compound & system & method & remark & intrinsic activation barrier (referenced to the adsorbed reactants) [eV] & ΔE$_{TS}$ vs. isolated reactants [eV] & reverse barrier height measured from the adsorbed product state [eV] & overall reaction barrier, taken as the greatest climb from any state to a later one on the energy profile including desorption [eV] \\
\hline
α-quartz SiO$_{2}$(0001) surface with 9.7 geminal OH groups per nm² & etch step (*O)2SiF2 + HF(g) + MeOH(g) → (*O)SiF3 + *OH + CH3OH(g) (HF breaking the Si-O back bond, with MeOH as the proton's relay), 1.44 nm² cell & HSE06-D3(BJ)//r2SCAN+rVV10 with a ωB97M-V cluster correction & r2SCAN+rVV10 missed its lab check on barriers; a higher saddle may lie on the way; a lower path may exist & 1.71 & 0.32 & 0.74 & 1.71 \\